DFT results

crystal & symmetry & method & remark & largest long-lived d-shell local moment in the paramagnetic state [μB] & maximum instantaneous local moment of a d shell [μB] \\
\hline
CaMnF5 & C2/c & PBEsol+DMFT & not the ground state & 3.917 & 3.965 \\